First-principles data

SiH(CH3)3 on Ir(111) with 1.9 hfac nm⁻² preadsorbed, 1.61 nm² cell, hfac: hexafluoroacetylacetonate
functional: rev-vdW-DF2
shortest H–Ir bond length between adsorbate and surface: 1.76 angstrom
maximum C-Si bond length within the adsorbate: 1.87 angstrom
Si–H bond distance in the adsorbate: 1.67 angstrom